Sr4BiO(PO4)3 (space group P21/m)
functional: HSE06
calculated least direct gap: 5.69 eV
calculated band gap with spin-orbit coupling: 4.82 eV
calculated least direct gap with spin-orbit coupling: 4.82 eV